Calculated properties

r²SCAN predicts that Mn substituting for Sc (site 3 of 3) in InSc3N4 in Pmm2 (under +2% of biaxial strain in the (001) plane ({10-10} on the underlying hexagonal axes), 1 in 12) has a net spin moment of the cell of 4 μB and a largest spin moment on one atom of 3.372 μB. GGA-PBEsol gives a neutral vacant B site (site 3 of 3) in Al2B3N5 in R3m, #160 (40-atom cell) (remark: doubtful) a net spin moment of the cell of 1.06 μB. GGA-PBEsol gives a neutral O vacancy (site 2 of 5) in Ba4Zr3SnO12 in P4/mmm (40-atom cell) a net spin moment of the cell of 0.081 μB and a largest spin moment on one atom of 0.007 μB. GGA-PBEsol gives a neutral vacant Ge site (site 2 of 2) in SnGe2SiO8 in Imm2, #44 (36-atom cell) a net spin moment of the cell of 3.925 μB and a largest spin moment on one atom of 0.683 μB. r²SCANh gives a neutral vacant N site (site 3 of 4) in ordered In0.75Al0.25N in P3m1, #156 (32-atom cell) (remark: doubtful) a net spin moment of the cell of 1 μB. LDA gives a Zn dopant on a Ni site in gaspéite (NiCO3) (1 in 8) a net spin moment of the cell of 2 μB and a largest spin moment on one atom of 1.511 μB. r²SCAN gives Ge substituting for Ga in GaAl3O6 in R3 (1 in 4) a net spin moment of the cell of 1 μB and a largest spin moment on one atom of 0.217 μB. GGA-PBEsol predicts that Ti substituting for W in WMn2Sn in Fm-3m (25% Ti) has a net spin moment of the cell of 0.000 μB and a largest spin moment on one atom of 0.000 μB. LDA gives a Cl dopant on an O site (site 1 of 6) in Ba3Sr3P4O16 in C2/m, #12 (1 in 16) a net spin moment of the cell of 1 μB and a largest spin moment on one atom of 0.470 μB. GGA-PBEsol predicts that a neutral Ta vacancy in Ba2AlTaO6 in P4/mmm (40-atom cell) has a net spin moment of the cell of 5 μB and a largest spin moment on one atom of 0.467 μB. rev-vdW-DF2 predicts that a neutral Pd-on-Li antisite defect in Li2PdH4 in I4/mmm, #139 (28-atom cell) (remark: doubtful) has a net spin moment of the cell of 0.000 μB and a largest spin moment on one atom of 0.000 μB. GGA-PBEsol predicts that a neutral vacant Ti site in ordered Zr0.5Ti0.5O2 in Pmma, #51 (48-atom cell) has a net spin moment of the cell of 4 μB and a largest spin moment on one atom of 0.735 μB. LAK gives an Al dopant on a Ge site in alpha-quartz GeO2 (16.7% Al) a net spin moment of the cell of 1 μB and a largest spin moment on one atom of 0.381 μB. SCAN gives a neutral Sc vacancy (site 2 of 3) in Sc5AlN6 in P2/m (24-atom cell) (remark: doubtful: the moment doesn't fit the electron count, so bands are partly filled on this k-mesh) a net spin moment of the cell of 1.951 μB and a largest spin moment on one atom of 0.461 μB. r²SCAN predicts that a neutral vacant Sc site in Sc3AlIn2N6 in P31m, #157 (36-atom cell) has a net spin moment of the cell of 3 μB and a largest spin moment on one atom of 0.573 μB. revPBE gives an As dopant on a S site in HfOS in P213, #198 (1 in 8) a net spin moment of the cell of 1 μB and a largest spin moment on one atom of 0.275 μB. GGA-PBEsol gives a neutral Ta vacancy in Li2TaNbO6 in R3 (40-atom cell) a net spin moment of the cell of 5.001 μB and a largest spin moment on one atom of 0.820 μB. r²SCAN gives a Fe dopant on a Mg site in Mg3CuO4 in Pm-3m, #221 (1 in 12) (remark: doubtful: a missing or small moment may come from starting with too little spin, or none) a net spin moment of the cell of 7.019 μB. HSE predicts that Si substituting for P (site 5 of 5) in LiP5 in Pna21 (1 in 20) has a net spin moment of the cell of 1 μB and a largest spin moment on one atom of 0.227 μB. GGA-PBE predicts that As substituting for Zn in Mg2ZnSSe2 in I-4m2 (11.1% As) has a net spin moment of the cell of 0.926 μB and a largest spin moment on one atom of 0.283 μB. GGA-PBE predicts that a Cu dopant on a Zn site (6-fold site) in Zn2SnSiO6 in R3, #146 (1 in 8) has a net spin moment of the cell of 0.999 μB and a largest spin moment on one atom of 0.623 μB. GGA-PBEsol gives an Y dopant on a Ca site (site 1 of 2) in Ca2WMoO8 in C2, #5 (1 in 4) a net spin moment of the cell of 0.999 μB and a largest spin moment on one atom of 0.317 μB. GGA-PBEsol predicts that a N dopant on a C site (next to 1 Al and 3 V) in AlVC2 in P63mc, #186 (6.25% N) (remark: doubtful) has a net spin moment of the cell of 0.250 μB and a largest spin moment on one atom of 0.066 μB. PW91+U predicts that an Au dopant on a Zn site (site 2 of 2) in Zn2InAl3O8 in Cm, #8 (1 in 4) has a net spin moment of the cell of 1 μB and a largest spin moment on one atom of 0.353 μB.